non-crystalline In-Zn oxide of metal composition In:Zn = 5:1, O atom (of a hydroxyl; neighbours In at 2.24 Å (which has 6 O), In at 2.30 Å (6 O), In at 2.32 Å (5 O); H at 0.973 Å; 0.97 Å from the defect) at interstitial H (charge -1; as a hydroxyl; nearest metals In at 2.6 Å, In at 3.0 Å, In at 3.0 Å, In at 3.3 Å and In at 3.3 Å) by HSE06 ΔSCF on r2SCAN geometries (remark: a learned potential made the glass; the structure isn't a minimum in HSE06; it may ionize in a larger cell; metals trap two of the electrons, and in HSE06 such forms are almost never as stable as charge +1; includes a lasting rearrangement of the glass; without the cell's charged background, about 0.2 eV higher per unit of positive charge) -> core-electron binding energy shift ΔCEBE of O 1s from the O mean in the defect-free film 1.88 eV
pristine Pt(111), O atom (bonded to H and C, and to Pt of the surface) of intact adsorbed EtOH, surface concentration Γ = 0.94 nm⁻² by PBEsol ΔSCF on r2SCAN+rVV10 geometries (remark: not checked against measurements) -> core-level O 1s binding-energy shift (relative to O bonded to H and C in gaseous EtOH, after adding the adsorbate-free surface's work function) -0.75 eV
hydroxylated rutile SnO₂(110) with surface densities of 4.7 terminal and 4.7 bridging OH per nm², O atom (in C2H5O; bonded to C, and to Sn of the surface; accepting 2 H bonds from O) of the adsorbed product of the step OH* + EtOH → OEt* + H2O, surface concentration Γ = 0.78 nm⁻² by HSE06 ΔSCF on r2SCAN+rVV10 geometries (remark: not checked against measurements; the product may have lower forms) -> O 1s chemical shift relative to O bonded to H and C in ethanol vapour -2.57 eV
amorphous In-Ga oxide (In:Ga = 1:5), O atom (of a hydroxyl; neighbours Ga at 1.95 Å (which has 4 O), In at 2.23 Å (6 O); H at 0.982 Å; 0.98 Å from the defect) at an O vacancy holding two H (charge +2; as one H on metal and a hydroxyl; the missing O was bonded to 1 In and 2 Ga; nearest metals Ga at 1.8 Å, Ga at 1.9 Å, In at 2.3 Å, Ga at 3.1 Å and Ga at 3.3 Å) by HSE06 ΔSCF on r2SCAN geometries (remark: a learned potential made the glass; without the cell's charged background, about 0.2 eV higher per unit of positive charge) -> core-electron binding energy shift ΔCEBE of O 1s from the O mean in the defect-free film 1.17 eV
non-crystalline InGaZnO₄ formed by cooling at 3 kelvin per picosecond, O atom (of a hydroxyl; neighbours Ga at 1.95 Å (which has 4 O), Zn at 2.05 Å (4 O), Zn at 2.11 Å (4 O); H at 1.021 Å; 1.02 Å from the defect) at an O vacancy holding two H (charge +2; as one H on metal and a hydroxyl; the missing O was bonded to 2 In and 2 Zn; nearest metals In at 2.1 Å, In at 2.1 Å, Zn at 2.2 Å, Zn at 2.5 Å and Ga at 3.4 Å) by r2SCAN ΔSCF (remark: a learned potential made the glass; without the cell's charged background, about 0.2 eV higher per unit of positive charge) -> core-electron binding energy shift ΔCEBE of O 1s from the O mean in the defect-free film 1.40 eV
non-crystalline In-Zn oxide of metal composition In:Zn = 1:5, O atom (neighbours Zn at 1.88 Å (which has 4 O), Zn at 2.00 Å (4 O), In at 2.03 Å (5 O); 2.5 Å from the defect) at interstitial H (charge -1; as H on metal; nearest metals Zn at 1.7 Å, Zn at 1.7 Å, Zn at 2.1 Å, Zn at 2.6 Å and In at 3.1 Å) by LAK ΔSCF on r2SCAN geometries (remark: not checked against measurements; a learned potential made the glass; usually not the lowest form at this charge; without the cell's charged background, about 0.2 eV higher per unit of positive charge) -> core-electron binding energy shift ΔCEBE of O 1s from the O mean in the defect-free film -0.97 eV
a-SiO₂/a-InGaZnO₄ stack (model 2), O atom (bonded to 1 Zn at 1.91 Å and 2 In at 2.10 to 2.23 Å; 2.7 Å from the defect's centre; 1.5 Å into the amorphous InGaZnO4 from the interface) at Cu on Ga's site with added H (charge 0; spin moment 1 μB; 3.6 Å into the amorphous InGaZnO4 from the interface) in a stack by PBEsol ΔSCF on HSE06 geometries (remark: atoms' shifts narrowly missed their lab check; one small model of the interface; the mean of any spin-split line; a lower structure may be missing) -> EB(O 1s, with defect) − EB(O 1s, same atom without defect) -0.61 eV
pristine Co(0001), O atom (bonded to C) of intact adsorbed CO, surface concentration Γ = 1.19 nm⁻² by r2SCAN ΔSCF on r2SCAN+rVV10 geometries (remark: not checked against measurements) -> O 1s binding energy shift relative to O bonded to C in gas-phase CO (work function of the adsorbate-free surface added) -6.90 eV, O 1s BE shift, initial-state part (adsorbate-free surface WF added, reference: O bonded to C in gas-phase CO) -1.22 eV, electronic relaxation part of the work-function-corrected oxygen 1s XPS shift vs. O attached to C in CO vapour (Φ of the adsorbate-free surface added) -5.68 eV
SiO₂/GaN(1-100), O atom (bonded to 1 Si at 1.60 Å and 1 Ga at 1.84 Å with an angle of 129°; 2.9 Å from the defect's centre; 1.0 Å into the amorphous SiO2 from the interface) at an N vacancy (charge -1; 0.6 Å into the GaN from the interface) in a stack by r2SCAN ΔSCF on HSE06 geometries (remark: atoms' shifts narrowly missed their lab check; one small model of the interface) -> ΔBE(O 1s) vs. the interior mean of defect-free amorphous SiO₂ -2.16 eV
a-ZrO₂/a-Al₂O₃ stack, O atom (bonded to 3 Zr at 1.99 to 2.64 Å; 1.6 Å from the defect's centre; 3.4 Å into the amorphous ZrO2 from the interface) at an O vacancy (charge +2; 4.2 Å into the amorphous ZrO2 from the interface) in a stack by HSE06 ΔSCF (remark: atoms' shifts narrowly missed their lab check; one small model of the interface; includes a wider rearrangement of the stack; atoms move off their sites) -> ΔBE(O 1s) vs. the interior mean of defect-free amorphous ZrO₂ -0.05 eV
HfO₂/SiO₂ on Si₀.₇₅Ge₀.₂₅(001) pseudomorphically strained to Si, O atom (bonded to 2 Si at 1.64 Å with an angle of 138°; 2.5 Å from the defect's centre; 0.1 Å into the Si0.75Ge0.25 from the Si0.75Ge0.25/SiO2 interface at the channel's lower face) at interstitial H (charge 0; spin moment 1 μB; 1.4 Å into the amorphous SiO2 from the Si0.75Ge0.25/SiO2 interface at the channel's lower face) in a stack by PBEsol ΔSCF on HSE06 geometries (remark: atoms' shifts narrowly missed their lab check; one small model of the interface; the alloy is an ordered stand-in; the mean of any spin-split line; includes this model's interface dipole) -> O 1s XPS chemical shift from the mean line inside the amorphous SiO₂ on the top face of the channel in the defect-free stack -1.16 eV
interface model of orthorhombic Hf₀.₅Zr₀.₅O₂(100) on a-SiO₂, O atom (bonded to 1 Si at 1.62 Å, 1 Zr at 2.17 Å and 1 Hf at 2.45 Å; 2.9 Å from the defect's centre; 0.2 Å into the amorphous SiO2 from the interface) at an O vacancy with added Cl (charge +1; 0.6 Å into the orthorhombic Hf0.5Zr0.5O2 from the interface) in a stack by HSE06 ΔSCF (remark: atoms' shifts narrowly missed their lab check; one small model of the interface; the alloy is an ordered stand-in) -> EB(O 1s, with defect) − EB(O 1s, same atom without defect) 0.09 eV
Al₂O₃ on the cation-terminated In₀.₅Ga₀.₅As(001) surface, added O atom (bonded to 1 H at 0.96 Å and 1 Ga at 1.83 Å with an angle of 110°; 0.3 Å into the amorphous Al2O3 from the interface) at a Ga dangling bond (backed by two As and one O) with added OH (charge 0; 0.2 Å into the amorphous Al2O3 from the interface) in a stack by HSE06 ΔSCF (remark: atoms' shifts narrowly missed their lab check; one small model of the interface; the alloy is an ordered stand-in) -> ΔBE(O 1s) vs. the interior mean of defect-free amorphous Al₂O₃ -0.54 eV
hydroxylated bixbyite In₂O₃(111) substrate with 3.4 × 10¹⁴ bridging OH groups/cm², O atom (bonded to C, and to In of the surface) of intact adsorbed HCOOH, surface concentration Γ = 0.56 nm⁻² by r2SCAN ΔSCF on r2SCAN+rVV10 geometries (remark: not checked against measurements; at best metastable, as a reacted form is lower) -> O 1s binding energy shift relative to O bonded to C in gas-phase HCOOH -3.79 eV, ΔBE_initial(O 1s) vs. O bonded to C in HCOOH(g) -1.43 eV, final-state contribution to the O 1s core-level shift relative to O bonded to C in gas-phase HCOOH -2.36 eV
a-Al₂O₃ (7.2 OH/nm²), O atom (in a molecule with no bond to the surface; bonded to C; one of 3 alike) of intact adsorbed tricarbonyl(2,3-dimethylbutadiene)ruthenium, surface concentration Γ = 0.90 nm⁻² by r2SCAN ΔSCF on r2SCAN+rVV10 geometries (remark: not checked against measurements; one small patch, and a learned potential made the glass; the surface is metastable, as it has a lower form) -> core-level O 1s binding-energy shift (relative to O bonded to C in gaseous Ru(dmbd)(CO)3) -0.15 eV, initial-state part of the O 1s shift (relative to O bonded to C in gaseous Ru(dmbd)(CO)3) 0.53 eV, final-state (screening) part of the O 1s shift (relative to O bonded to C in gaseous Ru(dmbd)(CO)3) -0.68 eV
beta-Ga₂O₃, S atom occupying an O lattice site adjacent to a S atom occupying an O lattice site, charge +2, on the O site with 3 Ga at 1.84 to 1.94 Å, atom: O with 4 Ga at 1.90 to 2.09 Å, 3.0 Å from the defect by PBEsol ΔSCF on r2SCAN geometries (remark: such values missed their lab check) -> oxygen 1s core-electron binding energy minus its value at the same site in the defect-free lattice 0.76 eV, O 1s core-level binding energy shift relative to the average over O sites in the perfect crystal 0.87 eV
wurtzite BeO, O vacancy defect adjacent to a F atom occupying an O lattice site, charge -1, atom: O with 3 Be at 1.57 to 1.58 Å, 2.6 Å from the defect by HSE06 ΔSCF on r2SCAN geometries (remark: such values missed their lab check) -> ΔEB(O 1s) relative to the perfect crystal -1.73 eV
amorphous Al2O3 on monolayer MoS2, O atom (bonded to 2 Al at 1.73 to 1.76 Å with an angle of 116°; 3.5 Å from the defect's centre; 1.7 Å into the amorphous Al2O3 from the interface) at an O dangling bond (backed by two Al) (charge +1; 0.1 Å into the amorphous Al2O3 from the interface) in a stack by r2SCAN ΔSCF on HSE06+D3(BJ) geometries (remark: atoms' shifts narrowly missed their lab check; one small model of the interface; includes a wider rearrangement of the stack; atoms move off their sites; the defect has rebonded away from its first site) -> EB(O 1s, with defect) − EB(O 1s, same atom without defect) -0.12 eV
Al₂O₃ on (0001)-oriented SiC (4H polytype), O atom (bonded to 3 Al at 1.90 to 1.93 Å; 2.5 Å from the defect's centre; 2.1 Å into the amorphous Al2O3 from the interface at the C face (000-1) of 4H-SiC) at an O vacancy (charge 0; 2.1 Å into the amorphous Al2O3 from the interface at the C face (000-1) of 4H-SiC) in a stack by HSE06 ΔSCF (remark: atoms' shifts narrowly missed their lab check; one small model of the interface) -> EB(O 1s, with defect) − EB(O 1s, same atom without defect) -0.13 eV
amorphous In-Ga oxide (In:Ga = 1:1), hydroxyl's O at interstitial H (charge +1) by r2SCAN ΔSCF (remark: a learned potential made the glass; without the cell's charged background, about 0.2 eV higher per unit of positive charge; some sites include a lasting rearrangement of the glass) -> O 1s XPS binding-energy shift from the element's mean in the defect-free film (32-site average) 1.36 eV, O 1s BE shift vs. the defect-free film's O mean (lowest of 32 sites) 0.53 eV, O 1s core-level binding energy shift relative to the O average in the defect-free film (maximum over 32 sites) 2.12 eV, O 1s BE shift vs. the defect-free film's O mean (average of the 5 sites with 2 In as bonded neighbors) 1.09 eV, site-averaged oxygen 1s core-electron binding energy shift (ΔCEBE) for the 9 sites bonded to 2 indium and 1 gallium atoms, relative to the oxygen mean in the defect-free film 1.43 eV, O 1s BE shift vs. the defect-free film's O mean (average of the 5 sites with 3 In as bonded neighbors) 1.47 eV
interface model of orthorhombic Hf₀.₅Zr₀.₅O₂(100) on a-Al₂O₃, O atom (bonded to 2 Al at 1.85 to 1.94 Å, 1 Hf at 2.29 Å and 1 Zr at 2.34 Å; 2.4 Å from the defect's centre; 0.3 Å into the amorphous Al2O3 from the interface) at an O vacancy (charge 0; at the interface) in a stack by PBEsol ΔSCF on HSE06 geometries (remark: atoms' shifts narrowly missed their lab check; one small model of the interface; the alloy is an ordered stand-in) -> EB(O 1s, with defect) − EB(O 1s, same atom without defect) 0.01 eV, initial-state part of the defect-induced O 1s BE shift (same atom, with vs. without the defect) 0.19 eV, O 1s ΔBE, final-state part (with defect minus without, same atom) -0.18 eV
non-crystalline Ga-Zn oxide of metal composition Ga:Zn = 2:1, O atom (neighbours Ga at 1.83 Å (which has 4 O), Ga at 1.87 Å (4 O), Zn at 1.97 Å (4 O); 2.84 Å from the defect) at an O vacancy holding one H (charge +1; as H on metal; the missing O was bonded to 3 Ga; nearest metals Ga at 1.8 Å, Ga at 1.9 Å, Ga at 2.9 Å, Ga at 3.5 Å and Zn at 3.5 Å) by LAK ΔSCF on r2SCAN geometries (remark: not checked against measurements; a learned potential made the glass; without the cell's charged background, about 0.2 eV higher per unit of positive charge) -> core-electron binding energy shift ΔCEBE of O 1s from the O mean in the defect-free film 0.51 eV
α-cristobalite SiO₂(101) surface with 4.9 single silanol groups per nm², O atom (in a molecule with no bond to the surface; bonded to H and C; accepting 2 H bonds from O, donating an H bond to O) of intact adsorbed tBuOH, surface concentration Γ = 0.61 nm⁻² by HSE06 ΔSCF on r2SCAN+rVV10 geometries (remark: not checked against measurements) -> core-level O 1s binding-energy shift (relative to O bonded to H and C in gaseous tBuOH) 0.17 eV
non-crystalline Ga-Zn oxide of metal composition Ga:Zn = 5:1, O atom (of a hydroxyl; neighbours Ga at 1.91 Å (which has 5 O), Ga at 1.91 Å (6 O); H at 0.971 Å; 0.97 Å from the defect) at interstitial H (charge +1; as a hydroxyl; nearest metals Ga at 2.3 Å, Ga at 2.4 Å, Ga at 2.7 Å, Ga at 2.9 Å and Ga at 3.1 Å) by LAK ΔSCF on r2SCAN geometries (remark: a learned potential made the glass; without the cell's charged background, about 0.2 eV higher per unit of positive charge) -> core-electron binding energy shift ΔCEBE of O 1s from the O mean in the defect-free film 1.18 eV
amorphous In-Ga-Zn oxide (In:Ga:Zn = 2:1:3), O atom (neighbours Zn at 2.00 Å (which has 4 O), In at 2.07 Å (4 O), Zn at 2.13 Å (4 O), In at 2.20 Å (4 O); 3.01 Å from the defect) at an O vacancy holding two H (charge 0; as two H on metals; the missing O was bonded to 4 In; nearest metals In at 2.2 Å, In at 2.3 Å, In at 2.4 Å, In at 2.8 Å and Zn at 3.0 Å) by HSE06 ΔSCF on r2SCAN geometries (remark: not checked against measurements; a learned potential made the glass) -> core-electron binding energy shift ΔCEBE of O 1s from the O mean in the defect-free film 0.07 eV
hydroxylated wurtzite ZnO(10-10) slab with surface densities of 3.0 terminal OH, 3.0 bridging OH and 3.0 H₂O per nm², O atom (in C2H3O2; bonded to C; accepting 2 H bonds from O) of reacted acetic acid (split into C2H3O2 (on Zn) and H (on O)), surface concentration Γ = 0.75 nm⁻² by HSE06 ΔSCF on r2SCAN+rVV10 geometries (remark: not checked against measurements; other products may be lower) -> O 1s binding energy shift relative to O bonded to C in gas-phase AcOH -1.74 eV
a-Al₂O₃/β-Ga₂O₃(-201), O atom (bonded to 3 Al at 1.80 to 1.90 Å; 2.9 Å from the defect's centre; 4.5 Å into the amorphous Al2O3 from the interface) at an O vacancy (charge 0; 1.9 Å into the amorphous Al2O3 from the interface) in a stack by PBEsol ΔSCF on HSE06 geometries (remark: atoms' shifts narrowly missed their lab check; one small model of the interface; the glass has partly ordered; includes this model's interface dipole) -> O 1s XPS binding-energy shift relative to the mean peak position in defect-free β-Ga₂O₃ -0.86 eV, initial-state part of the O 1s shift (relative to the mean line inside the β-Ga2O3 without the defect) -1.45 eV, final-state (screening) part of the O 1s shift (relative to the mean line inside the β-Ga2O3 without the defect) 0.59 eV
non-crystalline In-Zn oxide of metal composition In:Zn = 1:3, O atom (of a hydroxyl; neighbours Zn at 2.03 Å (which has 5 O), In at 2.23 Å (5 O); H at 0.977 Å; 0.98 Å from the defect) at two interstitial H from a split H2 (charge 0; as one H on metal and a hydroxyl; the metals nearest to either H are Zn at 1.6 Å, Zn at 1.7 Å, Zn at 2.5 Å, Zn at 2.5 Å and In at 2.7 Å) by r2SCAN ΔSCF (remark: a learned potential made the glass; includes a lasting rearrangement of the glass) -> core-electron binding energy shift ΔCEBE of O 1s from the O mean in the defect-free film 1.03 eV
amorphous In-Zn oxide (In:Zn = 2:1), O atom (neighbours Zn at 1.96 Å (which has 4 O), Zn at 2.00 Å (5 O), In at 2.14 Å (4 O), In at 2.42 Å (6 O)), defect-free, quenched sample 7 by r2SCAN ΔSCF (remark: not checked against measurements; a learned potential made the glass) -> core-electron binding energy shift ΔCEBE of O 1s from the O mean in the defect-free film 0.02 eV
amorphous HfO2 on amorphous InGaZnO4, O atom (bonded to 1 Sn at 2.07 Å and 3 In at 2.11 to 2.35 Å; bonded to the added Sn; 3.3 Å into the amorphous InGaZnO4 from the interface) at Sn on Ga's site (charge +1; 3.3 Å into the amorphous InGaZnO4 from the interface) in a stack by PBEsol ΔSCF on HSE06 geometries (remark: atoms' shifts narrowly missed their lab check; one small model of the interface; includes a wider rearrangement of the stack) -> EB(O 1s, with defect) − EB(O 1s, same atom without defect) 0.35 eV, initial-state part of the defect-induced O 1s BE shift (same atom, with vs. without the defect) 0.44 eV, O 1s ΔBE, final-state part (with defect minus without, same atom) -0.09 eV
bare GaN(10-10), O atom (in O4Ru; bonded to Ru, and to Ga of the surface) of reacted RuO4 (split into O3Ru (on Ga and N) and O (on Ga)), coverage 1.01 per nm² by r2SCAN ΔSCF on r2SCAN+rVV10 geometries (remark: not checked against measurements; other products may be lower; less sure, as electrons probably drifted into a level that the hole pulls down) -> O 1s binding energy shift relative to O bonded to Ru in gas-phase RuO₄ -4.06 eV, final-state contribution to the O 1s core-level shift relative to O bonded to Ru in gas-phase RuO₄ -2.59 eV
In-Ga-Zn oxide (amorphous, 10:1:1 metal atomic ratio), O atom (neighbours Ga at 1.92 Å (which has 4 O), In at 2.10 Å (6 O), In at 2.13 Å (5 O); 2.61 Å from the defect) at interstitial H (charge -1; as H on metal; nearest metals Ga at 1.6 Å, In at 2.9 Å, In at 3.1 Å, Zn at 3.2 Å and In at 3.3 Å) by r2SCAN ΔSCF (remark: not checked against measurements; a learned potential made the glass; the structure isn't a minimum in HSE06; usually not the lowest form at this charge; without the cell's charged background, about 0.2 eV higher per unit of positive charge) -> core-electron binding energy shift ΔCEBE of O 1s from the O mean in the defect-free film -0.09 eV